DFT results

Crystal; Symmetry; Method; Result
Zr2GeAs3; No. 115; r²SCAN; "surface energy for the energetically favored orientation and termination 0.66 J m-2; work function of the most stable termination of the lowest-energy surface 4.90 eV"
Hf2InC MAX phase; -; r²SCAN; "surface energy for the energetically favored orientation and termination 1.20 J m-2; work function of the most stable termination of the lowest-energy surface 4.13 eV"
YCo3Ni2; P6/mmm; r²SCAN; surface energy for the energetically favored orientation and termination 1.45 J m-2
Mn3N; No. 182; r2SCAN+rVV10; "surface energy for the energetically favored orientation and termination 1.81 J m-2; work function of the most stable termination of the lowest-energy surface 3.50 eV"
Zr4GeSi7; No. 2; r²SCAN; surface energy for the energetically favored orientation and termination 1.32 J m-2
ThAl4Si2; Cmmm; r2SCAN+rVV10; "surface energy for the energetically favored orientation and termination 1.18 J m-2; work function of the most stable termination of the lowest-energy surface 4.39 eV"
Ba2Zr2O5; No. 123; r²SCAN; "surface energy for the energetically favored orientation and termination 0.33 J m-2; work function of the most stable termination of the lowest-energy surface 2.66 eV"
G-La2Si2O7; No. 14; r2SCAN+rVV10; surface energy for the energetically favored orientation and termination 0.97 J m-2